According to r²SCAN molecular dynamics, a lattice O atom given an initial recoil energy in hafnium dioxide (monoclinic (baddeleyite), β = 99° with a < b < c, 3-coordinated by Hf, N = 192, T = 0 K, recoil direction d = [1 -0.98 0.34], 17° from the direction to a bonded neighbour, 0.6 Å miss distance from the Hf atom 2.0 Å ahead) (remark: this method missed its lab check in oxides; the pseudopotentials are a few % off in the closest collision; from the kinematics of one head-on collision with a free atom) has a threshold Xe ion energy for any lasting displacement damage of 106 eV and a threshold electron energy for any lasting knock-on damage of 242 keV.
According to HSE06 ΔSCF, an O atom (bonded to 1 H at 0.96 Å and 1 Ge at 1.73 Å with an angle of 117°; bonded to the added H; 2.0 Å into the amorphous GeO2 from the interface) at interstitial H (charge -1; 2.6 Å into the amorphous GeO2 from the interface) in a stack of Ge(001)–GeO₂ interface (remark: atoms' shifts narrowly missed their lab check; one small model of the interface; atoms move off their sites; the H stays a proton, with its electrons on the stack's own atoms) has a core-level shift (CLS) of O 1s from its mean binding energy inside the pristine (defect-free) amorphous GeO₂ of 0.28 eV.
According to optB88-vdW//rev-vdW-DF2, O elimination from adsorbed MoO₂(acac)2, giving MoO(acac)2* and O*, on Mo(321) at an Si precoverage of 5.4 nm⁻² (1.67 nm² cell, acac: acetylacetonate) (remark: the same calculation in rev-vdW-DF2 missed its lab check on clean surfaces' barriers; the clean surface was searched harder than the layer; it binds differently on the clean surface) has a transition-state destabilisation relative to the clean surface, both energies referenced to the gas (positive = less stable) of 2.38 eV.
According to r2SCAN, hafnium on the lead site in lead zirconium oxide (space group Pbam) (4g Wyckoff position, first coordination shell of 4 oxygen atoms at an average distance of 2.50 Å) (remark: the spin is unsure) has an unpaired electron number in the q = +2 state of 0.0, an unpaired electron number in the q = 0 state of 0.0, an unpaired electron number in the q = -1 state of 1 and a Hf site-projected magnetic moment inside the PAW augmentation sphere, defect charge -1 of 0.02 Bohr magnetons.
According to binary-encounter-Bethe (BEB) theory on G0W0 levels//ωB97X-D3(BJ), gaseous SnCl3(OCH2CF3) (name: trichloro(2,2,2-trifluoroethoxo)tin) (remark: not checked against measurements) has a total ionisation cross section σ_ion for 100 eV electrons of 21.0 Å², a total ionisation cross section σ_ion for 200 eV electrons of 17.4 Å², a total ionisation cross section σ_ion for 500 eV electrons of 10.5 Å² and a total ionisation cross section σ_ion for 1000 eV electrons of 6.48 Å².
At the r²SCAN+rVV10 level, Ta(NtBu)(NEt2)3 adsorbed on Si(111), with one Cl on each top Si atom (coverage 0.65 per nm², intact) (remark: the gap nearly closes, so it's sensitive to the cell and method) shows a deformation energy of the substrate of 0.01 eV, a ΔE_def of the adsorbate of 0.04 eV, an adsorbate-slab interaction energy, excluding deformation energies of -0.81 eV and a dispersion component of the adsorption energy from the nonlocal correlation functional of -0.67 eV.
According to RPBE//r²SCAN+rVV10, the removal of one surface atom as RuCl4(g) on Ru(101̄0) + 8.7 Cl/nm² (adsorbed on the bare surface) (surface unit cell of 0.92 nm²) (remark: not checked against measurements; an upper bound; its electronic state is in doubt; r2SCAN+rVV10's magnetism here may be an artefact) has a minimum removal energy over the sites sampled, any ligands coming from the surface of 5.58 eV.
At the PBEsol on HSE06 geometries level, a hydrogen interstitial paired with lanthanum on the hafnium site in hafnium zirconate (space group Pc) (polar orthorhombic phase, Hf and Zr in alternate (001) planes, charge +1, spin 1/2, about C1 symmetry, nucleus: Zr with 7 O at 2.02 to 2.30 Å, 4.01 Å from the atom with the most spin) (remark: a lower, rearranged state exists; the isotropic part lacks core polarization) shows a ⁹¹Zr anisotropic hyperfine coupling constant b (A∥ = a + 2b) of -5.83 MHz.